Task: estimate the HSE12s result for a neutral As vacancy in Sc3AsTe3 (P21/m) (28-atom cell).
Answer: density of states within about 0.4 eV of the Fermi level 0.195 states/eV per atom

Task: estimate the OFR2 result for a neutral tantalum-on-iron antisite defect in TiTaFeCo (#216) (calculated in a cell of 32 atoms).
Answer: density of states within about 0.4 eV of the Fermi level 0.708 states/eV per atom, spin polarisation near the Fermi level 53.24 % and largest spin moment on one atom 1.158 μB